DFT results

In1 Zr1 (space group #123) was studied in r2SCAN, where its D_calc equals 7.80 g/cm3, its decomposition energy (negative if stable) equals -34 meV/atom, its atomisation energy per atom equals 4.48 eV per atom and its electronic DOS g(EF) equals 0.58 per eV per atom.